crystal & space group & theory & result \\
\hline
PbGe$_2$O$_6$ & P$\bar{3}$1m & r2SCAN & lead electric field gradient (V$_{zz}$) -5.64 ×10²¹ V/m²; Pb-site field-gradient asymmetry parameter 0.00; germanium electric field gradient (V$_{zz}$) 1.87 ×10²¹ V/m²; Ge-site field-gradient asymmetry parameter 0.00; magnitude of the Ge quadrupole coupling constant 8.88 MHz; highest nuclear quadrupole resonance frequency of germanium 1.48 MHz \\
KTlZrTe3 & P21/m & r2SCAN+rVV10 & zirconium electric field gradient (V$_{zz}$) -2.40 ×10²¹ V/m²; Zr-site field-gradient asymmetry parameter 0.02; magnitude of the Zr quadrupole coupling constant 10.2 MHz; highest nuclear quadrupole resonance frequency of zirconium 3.07 MHz \\
Tl$_3$YU$_2$Se$_6$ (thallium yttrium uranium selenide) & C2/m & r2SCAN+rVV10 & yttrium electric field gradient (V$_{zz}$) 0.73 ×10²¹ V/m²; Y-site field-gradient asymmetry parameter 0.38 \\
Y2ScNi & Pnma & r2SCAN & yttrium electric field gradient (V$_{zz}$) -5.45 ×10²¹ V/m²; Y-site field-gradient asymmetry parameter 0.21; scandium electric field gradient (V$_{zz}$) -2.64 ×10²¹ V/m²; Sc-site field-gradient asymmetry parameter 0.19; magnitude of the Sc quadrupole coupling constant 14.0 MHz; highest nuclear quadrupole resonance frequency of scandium 3.00 MHz \\
BaAu$_{10}$Bi intermetallic & Pmmm & r2SCAN & barium electric field gradient (V$_{zz}$) 8.07 ×10²¹ V/m²; Ba-site field-gradient asymmetry parameter 0.20; magnitude of the Ba quadrupole coupling constant 46.1 MHz; highest nuclear quadrupole resonance frequency of barium 23.2 MHz; bismuth electric field gradient (V$_{zz}$) -25.9 ×10²¹ V/m²; Bi-site field-gradient asymmetry parameter 0.19 \\
Pb$_2$As$_2$O$_7$ & C2/m & r2SCAN & lead electric field gradient (V$_{zz}$) 9.18 ×10²¹ V/m²; Pb-site field-gradient asymmetry parameter 0.71; arsenic electric field gradient (V$_{zz}$) 14.9 ×10²¹ V/m²; As-site field-gradient asymmetry parameter 0.24; magnitude of the As quadrupole coupling constant 112 MHz; highest nuclear quadrupole resonance frequency of arsenic 56.5 MHz \\
monoclinic Li2Pb2CuB4O10 & C2/c, #15 & r2SCAN+U & copper electric field gradient (V$_{zz}$) -9.92 ×10²¹ V/m²; Cu-site field-gradient asymmetry parameter 0.14; magnitude of the Cu quadrupole coupling constant 52.8 MHz; highest nuclear quadrupole resonance frequency of copper 26.5 MHz \\
MgNi6Si6 & P6/mmm & r2SCAN & magnesium electric field gradient (V$_{zz}$) -0.34 ×10²¹ V/m²; Mg-site field-gradient asymmetry parameter 0.00; magnitude of the Mg quadrupole coupling constant 1.62 MHz; highest nuclear quadrupole resonance frequency of magnesium 0.486 MHz; nickel electric field gradient (V$_{zz}$) -4.51 ×10²¹ V/m²; Ni-site field-gradient asymmetry parameter 0.21 \\
Mg$_4$RhAg$_2$ intermetallic & R$\bar{3}$m & r2SCAN & rhodium electric field gradient (V$_{zz}$) -2.07 ×10²¹ V/m²; Rh-site field-gradient asymmetry parameter 0.00; silver electric field gradient (V$_{zz}$) -2.02 ×10²¹ V/m²; Ag-site field-gradient asymmetry parameter 0.00 \\
Bi$_2$MnF$_8$ (bismuth manganese fluoride) & C2/m & r2SCAN+U & bismuth electric field gradient (V$_{zz}$) -16.8 ×10²¹ V/m²; Bi-site field-gradient asymmetry parameter 0.73; magnitude of the Bi quadrupole coupling constant 172 MHz; highest nuclear quadrupole resonance frequency of bismuth 27.4 MHz; manganese electric field gradient (V$_{zz}$) -2.30 ×10²¹ V/m²; Mn-site field-gradient asymmetry parameter 0.50 \\
Ti$_4$ZnC$_2$As & P$\bar{6}$m2 & r2SCAN & arsenic electric field gradient (V$_{zz}$) -13.8 ×10²¹ V/m²; As-site field-gradient asymmetry parameter 0.00; magnitude of the As quadrupole coupling constant 104 MHz; highest nuclear quadrupole resonance frequency of arsenic 52.0 MHz \\
Zr$_2$TiNi$_2$Pd$_2$As$_4$ & Pm & r2SCAN & titanium electric field gradient (V$_{zz}$) -1.76 ×10²¹ V/m²; Ti-site field-gradient asymmetry parameter 0.59; magnitude of the Ti quadrupole coupling constant 10.5 MHz; highest nuclear quadrupole resonance frequency of titanium 2.17 MHz \\
Ca$_6$Si$_2$O & Fm$\bar{3}$m & r2SCAN & calcium electric field gradient (V$_{zz}$) -2.94 ×10²¹ V/m²; Ca-site field-gradient asymmetry parameter 0.00; magnitude of the Ca quadrupole coupling constant 2.90 MHz; highest nuclear quadrupole resonance frequency of calcium 0.622 MHz; silicon electric field gradient (V$_{zz}$) 0.00 ×10²¹ V/m²; oxygen electric field gradient (V$_{zz}$) 0.00 ×10²¹ V/m² \\
La$_4$AgGeN & Cmcm & r2SCAN & silver electric field gradient (V$_{zz}$) 21.6 ×10²¹ V/m²; Ag-site field-gradient asymmetry parameter 0.04; germanium electric field gradient (V$_{zz}$) -3.31 ×10²¹ V/m²; Ge-site field-gradient asymmetry parameter 0.23; magnitude of the Ge quadrupole coupling constant 15.7 MHz; highest nuclear quadrupole resonance frequency of germanium 2.60 MHz \\
YAu6Ga2 & C2/m & r2SCAN & yttrium electric field gradient (V$_{zz}$) -4.84 ×10²¹ V/m²; Y-site field-gradient asymmetry parameter 0.74; gallium electric field gradient (V$_{zz}$) 3.99 ×10²¹ V/m²; Ga-site field-gradient asymmetry parameter 0.31; magnitude of the Ga quadrupole coupling constant 16.5 MHz; highest nuclear quadrupole resonance frequency of gallium 8.39 MHz \\
MgZrZn2 & P4/mmm & r2SCAN & magnesium electric field gradient (V$_{zz}$) 1.87 ×10²¹ V/m²; Mg-site field-gradient asymmetry parameter 0.00; magnitude of the Mg quadrupole coupling constant 9.00 MHz; highest nuclear quadrupole resonance frequency of magnesium 2.70 MHz; zirconium electric field gradient (V$_{zz}$) -9.46 ×10²¹ V/m²; Zr-site field-gradient asymmetry parameter 0.00 \\
TaNi$_2$Pt$_5$ intermetallic & Pbam & r2SCAN & tantalum electric field gradient (V$_{zz}$) -13.6 ×10²¹ V/m²; Ta-site field-gradient asymmetry parameter 0.60; magnitude of the Ta quadrupole coupling constant 1040 MHz; highest nuclear quadrupole resonance frequency of tantalum 214 MHz; nickel electric field gradient (V$_{zz}$) 1.49 ×10²¹ V/m²; Ni-site field-gradient asymmetry parameter 0.75 \\
YAl2Si2 & P-3m1 & r2SCAN & silicon electric field gradient (V$_{zz}$) -0.51 ×10²¹ V/m²; Si-site field-gradient asymmetry parameter 0.00 \\
CaAl2Si2-type BaMg$_2$As$_2$ & - & r2SCAN+rVV10 & barium electric field gradient (V$_{zz}$) -4.37 ×10²¹ V/m²; Ba-site field-gradient asymmetry parameter 0.00; magnitude of the Ba quadrupole coupling constant 24.9 MHz; highest nuclear quadrupole resonance frequency of barium 12.5 MHz; magnesium electric field gradient (V$_{zz}$) 0.038 ×10²¹ V/m²; Mg-site field-gradient asymmetry parameter 0.00 \\
VMn$_4$Co$_{10}$Si$_5$ (vanadium manganese cobalt silicide) & R$\bar{3}$m & r2SCAN & vanadium electric field gradient (V$_{zz}$) -0.25 ×10²¹ V/m²; V-site field-gradient asymmetry parameter 0.00; magnitude of the V quadrupole coupling constant 0.314 MHz; highest nuclear quadrupole resonance frequency of vanadium 0.067 MHz \\
Ti$_4$ZnC$_2$Sb & P$\bar{6}$m2 & r2SCAN & antimony electric field gradient (V$_{zz}$) -28.5 ×10²¹ V/m²; Sb-site field-gradient asymmetry parameter 0.00; magnitude of the Sb quadrupole coupling constant 375 MHz; highest nuclear quadrupole resonance frequency of antimony 112 MHz \\
C$_4$H$_{14}$N$_2$O$_{16}$Se$_6$Zn$_2$ & P$\bar{1}$ & r2SCAN+rVV10 & nitrogen electric field gradient (V$_{zz}$) -2.32 ×10²¹ V/m²; N-site field-gradient asymmetry parameter 0.84; magnitude of the N quadrupole coupling constant 1.14 MHz; highest nuclear quadrupole resonance frequency of nitrogen 1.10 MHz; zinc electric field gradient (V$_{zz}$) 1.88 ×10²¹ V/m²; Zn-site field-gradient asymmetry parameter 0.50 \\
K$_3$NaV$_2$O$_7$ (potassium sodium vanadium oxide) & C2/m & r2SCAN & sodium electric field gradient (V$_{zz}$) 2.19 ×10²¹ V/m²; Na-site field-gradient asymmetry parameter 0.17; magnitude of the Na quadrupole coupling constant 5.51 MHz; highest nuclear quadrupole resonance frequency of sodium 2.77 MHz; vanadium electric field gradient (V$_{zz}$) 4.26 ×10²¹ V/m²; V-site field-gradient asymmetry parameter 0.31 \\
TaV2B & Cmcm & r2SCAN & tantalum electric field gradient (V$_{zz}$) 17.3 ×10²¹ V/m²; Ta-site field-gradient asymmetry parameter 0.21; magnitude of the Ta quadrupole coupling constant 1328 MHz; highest nuclear quadrupole resonance frequency of tantalum 283 MHz; vanadium electric field gradient (V$_{zz}$) -2.54 ×10²¹ V/m²; V-site field-gradient asymmetry parameter 0.92 \\
triclinic MnC12N4H8Se2Cl2 & P-1, #2 & r2SCAN+rVV10 & chlorine electric field gradient (V$_{zz}$) -4.90 ×10²¹ V/m²; Cl-site field-gradient asymmetry parameter 0.51; magnitude of the Cl quadrupole coupling constant 9.68 MHz; highest nuclear quadrupole resonance frequency of chlorine 5.05 MHz \\
ZnGaSn$_2$ intermetallic & R3m & r2SCAN & zinc electric field gradient (V$_{zz}$) 0.17 ×10²¹ V/m²; Zn-site field-gradient asymmetry parameter 0.00; magnitude of the Zn quadrupole coupling constant 0.489 MHz; highest nuclear quadrupole resonance frequency of zinc 0.147 MHz; gallium electric field gradient (V$_{zz}$) 0.88 ×10²¹ V/m²; Ga-site field-gradient asymmetry parameter 0.00 \\
TlNbOCl4 & C2 & r2SCAN+rVV10 & thallium electric field gradient (V$_{zz}$) -2.46 ×10²¹ V/m²; Tl-site field-gradient asymmetry parameter 0.77; niobium electric field gradient (V$_{zz}$) -12.5 ×10²¹ V/m²; Nb-site field-gradient asymmetry parameter 0.14; magnitude of the Nb quadrupole coupling constant 96.4 MHz; highest nuclear quadrupole resonance frequency of niobium 16.0 MHz \\
AcNiGa$_2$ intermetallic & Cmmm & r2SCAN & actinium electric field gradient (V$_{zz}$) -7.62 ×10²¹ V/m²; Ac-site field-gradient asymmetry parameter 0.73; nickel electric field gradient (V$_{zz}$) -3.76 ×10²¹ V/m²; Ni-site field-gradient asymmetry parameter 0.36; magnitude of the Ni quadrupole coupling constant 14.7 MHz; highest nuclear quadrupole resonance frequency of nickel 7.52 MHz \\
ScHfNi intermetallic & Pnma & r2SCAN & scandium electric field gradient (V$_{zz}$) -1.40 ×10²¹ V/m²; Sc-site field-gradient asymmetry parameter 0.10; magnitude of the Sc quadrupole coupling constant 7.44 MHz; highest nuclear quadrupole resonance frequency of scandium 1.59 MHz; hafnium electric field gradient (V$_{zz}$) 12.3 ×10²¹ V/m²; Hf-site field-gradient asymmetry parameter 0.04 \\
Ba$_3$Y$_2$TcO$_9$ (barium yttrium technetium oxide) & P$\bar{3}$m1 & r2SCAN & yttrium electric field gradient (V$_{zz}$) -0.58 ×10²¹ V/m²; Y-site field-gradient asymmetry parameter 0.00; technetium electric field gradient (V$_{zz}$) -11.6 ×10²¹ V/m²; Tc-site field-gradient asymmetry parameter 0.00; magnitude of the Tc quadrupole coupling constant 36.2 MHz; highest nuclear quadrupole resonance frequency of technetium 6.03 MHz \\
YCuSeS & P3m1 & r2SCAN & selenium electric field gradient (V$_{zz}$) -10.1 ×10²¹ V/m²; Se-site field-gradient asymmetry parameter 0.00; sulfur electric field gradient (V$_{zz}$) 3.49 ×10²¹ V/m²; S-site field-gradient asymmetry parameter 0.00; magnitude of the S quadrupole coupling constant 5.85 MHz; highest nuclear quadrupole resonance frequency of sulfur 2.93 MHz \\
Mg6InGa5 & Immm & r2SCAN & indium electric field gradient (V$_{zz}$) -3.48 ×10²¹ V/m²; In-site field-gradient asymmetry parameter 0.18; magnitude of the In quadrupole coupling constant 64.9 MHz; highest nuclear quadrupole resonance frequency of indium 10.8 MHz \\